First-principles data

With r2SCAN+rVV10, we obtain for RuCp2 adsorbed on bare TiN(111), ending in Ti (coverage 1.08 per nm², intact) (remark: partly dissociated, with a bond stretched by over 18%; may include a change of the slab's magnetic state; the slab's magnetism is unchecked; the slab's magnetism is probably much exaggerated; at best metastable, as a reacted form is lower in r2SCAN+rVV10) a sum of the net atomic Bader charges over the adsorbate of -3.03 e, a Φ(with adsorbate) − Φ(without adsorbate) of -1.35 eV and a modulus of the adsorbate's Hirshfeld-projected spin magnetic moment of 0.14 μ_B.

Calculations on cyclo[C(C(CH2)(CH3))CH(O)CHC(CH2)CHCH] adsorbed on Ru(0001) with rev-vdW-DF2 yield a Bader net charge Q_ads of -1.02 e, a ΔWF on adsorption, 1.59 nm² per adsorbate of -0.84 eV and a highest harmonic vibrational frequency of the adsorbate of 3108 cm⁻¹.

Calculations on cyclo[CCHCHCHCHCH] adsorbed on Al-terminated RuAl(100) precovered with 7.4 Al per nm² (supercell area of 1.07 nm²) with rev-vdW-DF2 yield a Bader net charge Q_ads of -0.85 e, a change in surface work function after adsorption of 0.03 eV and a highest harmonic vibrational frequency of the adsorbate of 3089 cm⁻¹.

With rev-vdW-DF2, we obtain for Co(CH3CH(CH2)NC(CH3)NCH(CH3)CH3)(iPr-amd) adsorbed on Co(0001) (iPr-amd: N,N'-diisopropylacetamidinate) a Bader net charge Q_ads of -1.04 e, a ΔWF on adsorption, 1.33 nm² per adsorbate of -2.06 eV and a highest harmonic vibrational frequency of the adsorbate of 3109 cm⁻¹.